orthorhombic silicon(IV) oxide (Cmc2$_1$, orthorhombic) by DFT (r2SCAN) => energy separation between the two highest valence bands 0.00 eV